Computed values

crystal  symmetry  method  crystallographic density D$_x$ [g/cm³]  energy relative to competing phases [meV atom⁻¹]  cohesive energy (E$_{coh}$) [eV/atom]  density of states at the Fermi level [per eV per atom]
NbSb  P6$_3$/mmc  r2SCAN+rVV10  8.51  151  5.00  0.40